{"formula": "Mg8As4Br3Cl", "sg": "R-3m", "xc": "GGA-PBE", "formation energy [eV/atom]": -0.90}
{"formula": "fluorite-type barium dichloride", "case": "(111) face, 4.3 Å film", "xc": "GGA-PBEsol", "specific surface energy [J/m^2]": 0.21}
{"formula": "orthorhombic BaH₂ (barium dihydride)", "sg": "Pnma", "case": "(100) face, 9.9 Å film", "xc": "MACE-MPA-0 (machine-learned potential)", "specific surface energy [J/m^2]": 0.44}
{"formula": "orthorhombic ordered GaP₀.₈Sb₀.₂", "sg": "Imm2", "xc": "MACE-MPA-0 (machine-learned potential)", "lowest zone-center optical phonon frequency (negative if imaginary) [cm⁻¹]": 62.57}
{"formula": "trigonal HfN₄Nb₂Ta", "sg": "P3m1", "case": "neutral antisite tantalum on the hafnium sublattice (Ta_Hf), 32-atom cell", "xc": "GGA-PBEsol", "N(E) within ~0.4 eV of EF [states/eV per atom]": 0.253}
{"formula": "rhombohedral ordered Ga₀.₅Al₀.₅Sb", "sg": "R3m", "case": "(11-20) face, 8.8 Å film", "xc": "LDA", "electron affinity χ [eV]": 4.21}
{"formula": "Pt", "sg": "Fm-3m", "case": "Pd substituting for Pt, 1 in 27", "xc": "LDA", "remark": "doubtful: it includes the strain energy of another functional's geometry", "energy of substitution [eV]": -0.10}
{"formula": "hexagonal CoNi", "sg": "P-6m2", "case": "(11-20) face, 7.3 Å film", "xc": "GGA-PBEsol", "N(E) within ~0.2 eV of EF [states/eV per atom]": 1.427, "spin polarization P close to the Fermi level [%]": -73.56, "max. atomic spin moment ms [Bohr magnetons]": 1.970}